Simulation summary

1. GaAl4N5 (I4/m, no. 87), uniaxial strain ε = +0.5% along [001]: G0W0+BSE index of refraction at 589 nm (excitons included) 2.331
2. Rn (P63/mmc), at 3 GPa: HSE06+BSE index of refraction at 589 nm (excitons included) 1.996